Computed values

| compound | space group | method | remark | result |
|---|---|---|---|---|
| Fm-3m ErSb(100) on I-42m Ag2BaGeS4(001) | - | r2SCAN+rVV10 | - | minimum atom–atom distance between film and substrate 2.75 Å; interface dipole barrier -0.151 eV |
| GeI2/MoS2 heterobilayer | - | r2SCAN+rVV10 | - | binding energy Eb 13.3 meV Å⁻²; d_interlayer 3.58 Å; interfacial dipole step ΔV -0.0929 eV |
| Pm-3m Ti3AlN(100) on R-3m Bi2Se3(0001) | - | r2SCAN+rVV10 | - | minimum atom–atom distance between film and substrate 2.59 Å; interface dipole barrier -1.47 eV |
| film of rhombohedral RbSmS2(0001) on rock-salt MgO(100) | - | r2SCAN+rVV10 with HSE06 band edges | 4f levels left out | valence-band edge of RbSmS2 above that of MgO 3.92 eV; conduction-band edge of RbSmS2 above that of MgO 0.320 eV |
| TaN(10-11) (P-62m) on rhombohedral Ti5Al2C3(0001) | - | r2SCAN+rVV10 | - | separation work 4.06 J m⁻²; minimum atom–atom distance between film and substrate 1.92 Å; Φ(TaN) − Φ(Ti5Al2C3) -0.860 eV |
| film of orthorhombic Ag2SO4(001) on fluorite CaF2(111) | - | r2SCAN+rVV10 with HSE06 band edges | - | valence-band edge of Ag2SO4 above that of CaF2 3.08 eV; conduction-band edge of Ag2SO4 above that of CaF2 -3.25 eV |
| Cmcm ScSi(111) on Fm-3m TiN(100) | - | r2SCAN+rVV10 | - | separation work 1.20 J m⁻²; minimum atom–atom distance between film and substrate 1.94 Å; Φ(ScSi) − Φ(TiN) 1.33 eV |
| rhombohedral Pt2Te3(0001) on vacancy-ordered double perovskite Cs2ZrCl6(110), coincidence cell 2 | - | r2SCAN+rVV10 | this method failed a lab check: work of separation | separation work 0.156 J m⁻² |
| Pmmn RuB2(100) on P-3m1 CaZn2P2(0001) | - | r2SCAN+rVV10 | - | minimum atom–atom distance between film and substrate 2.07 Å; interface dipole barrier 1.31 eV |
| P63/mmc Ti2AlC(0001) on P2/c YTaO4(010) | - | r2SCAN+rVV10 | - | minimum atom–atom distance between film and substrate 2.02 Å; interface dipole barrier 0.743 eV |
| fcc Pd(100) on orthorhombic Sb2Se3(100) | - | r2SCAN+rVV10 | this method failed a lab check: work of separation | separation work 2.28 J m⁻² |
| Au3Hf on amorphous ZrO2 | - | r²SCAN | a learned potential made the glass | vacuum work function of the separated metal slab 4.07 eV; work per unit area to separate the interface without relaxation 2.20 J m⁻² |
| orthorhombic Zr3AlN(001) on hexagonal MoC(11-20) | - | r2SCAN+rVV10 | - | separation work 3.79 J m⁻²; minimum atom–atom distance between film and substrate 1.99 Å; Φ(Zr3AlN) − Φ(MoC) -0.267 eV |
| P42/m La2Pd2O5(110) on Fd-3m MgAl2O4(111) | - | r2SCAN+rVV10 with HSE06 band edges | - | valence-band edge of La2Pd2O5 above that of MgAl2O4 1.33 eV; conduction-band edge of La2Pd2O5 above that of MgAl2O4 -3.08 eV |
| antifluorite Na2O(111) contacted by fcc Ag(111) | - | r2SCAN+rVV10 with HSE06 band edges | this method failed a lab check: a barrier's change between two metals on one substrate | n-type SBH 2.26 eV; p-type SBH 1.33 eV |
| film of orthorhombic Sb2S3(100) on tetragonal Tb2O2Te(101) | - | r2SCAN+rVV10 with HSE06 band edges | 4f levels left out | valence-band edge of Sb2S3 above that of Tb2O2Te -1.46 eV; conduction-band edge of Sb2S3 above that of Tb2O2Te -1.43 eV |
| film of trigonal GeO2(10-10) on cubic Si(110) | - | r2SCAN+rVV10 with HSE06 band edges | - | valence-band edge of GeO2 above that of Si -3.70 eV; conduction-band edge of GeO2 above that of Si 0.616 eV |
| 1:2 ordered perovskite Ba3MgNb2O9(11-20) on tetragonal MnF2(110), coincidence cell 2 | - | r2SCAN+rVV10 | - | separation work 1.40 J m⁻²; minimum atom–atom distance between film and substrate 1.99 Å; interface dipole barrier -0.754 eV |
| AlPb/Al2O3 interface | - | r²SCAN | a learned potential made the glass | vacuum work function of the separated metal slab 3.98 eV; work per unit area to separate the interface without relaxation 0.763 J m⁻² |
| I-43d Sc4C3(110) on Pm-3m CsCl(110) | - | r2SCAN+rVV10 | - | separation work 0.949 J m⁻²; minimum atom–atom distance between film and substrate 2.64 Å; interface dipole barrier 1.70 eV |
| film of tetragonal GeO2(100) on TiO2(110) (P42/mnm), coincidence cell 3 | - | r2SCAN+rVV10 with HSE06 band edges | - | valence-band edge of GeO2 above that of TiO2 -0.686 eV; conduction-band edge of GeO2 above that of TiO2 -0.311 eV |
| Mo(110) deposited on TaN-ended Ta2N(−12−11) (ε-Fe2N structure) | - | r2SCAN+rVV10 | - | ideal work of separation (W_sep) 4.60 J m⁻²; metal–substrate work of adhesion Wa (not exceeding 2σ_metal) 4.60 J m⁻²; wetting angle θ 68.7 deg; vertical distance across the interface 2.28 Å |
| P4/nmm LaOCl(001) on P63/mmc CaIn2P2(0001) | - | r2SCAN+rVV10 with HSE06 band edges | - | valence-band edge of LaOCl above that of CaIn2P2 -3.82 eV; conduction-band edge of LaOCl above that of CaIn2P2 0.646 eV |
| orthorhombic InS(010) on orthorhombic Si2N2O(110) | - | r2SCAN+rVV10 | - | separation work 1.24 J m⁻²; minimum atom–atom distance between film and substrate 2.17 Å; interface dipole barrier 0.133 eV |
| Pbcn Mo2C(010) on Pmc21 AlGaN2(010) [wurtzite (10-10)] | - | r2SCAN+rVV10 | - | minimum atom–atom distance between film and substrate 2.00 Å; interface dipole barrier 0.341 eV |
| Fd-3m Ge(111) on Fm-3m K2O(111) | - | r2SCAN+rVV10 | - | separation work 0.464 J m⁻²; minimum atom–atom distance between film and substrate 3.34 Å; interface dipole barrier 2.92 eV |
| tetragonal Cd4OS3 | I-42m, #121 | r²SCAN | - | calculated E_gap 0.9 eV |
| CaFI/PdS2 heterobilayer | - | r2SCAN+rVV10 with HSE06 band edges | - | conduction-band edge of CaFI above that of PdS2 2.17 eV |
| cubic TiRu(100) on zircon-type ZrSiO4(110) | - | r2SCAN+rVV10 | this method failed a lab check: work of separation | separation work 2.19 J m⁻² |
| half-Heusler LiZnN(110) on tetragonal GeO2(100) | - | r2SCAN+rVV10 | - | separation work 0.622 J m⁻²; minimum atom–atom distance between film and substrate 1.86 Å; interface dipole barrier -1.43 eV |
| P63/mmc WS2(0001) on Fm-3m NaBr(100) | - | r2SCAN+rVV10 | - | separation work 0.227 J m⁻²; minimum atom–atom distance between film and substrate 3.41 Å; interface dipole barrier -0.0608 eV |
| film of cubic BP(111)B on hexagonal MoSe2(0001) | - | r2SCAN+rVV10 with HSE06 band edges | - | valence-band edge of BP above that of MoSe2 -0.760 eV; conduction-band edge of BP above that of MoSe2 -0.211 eV |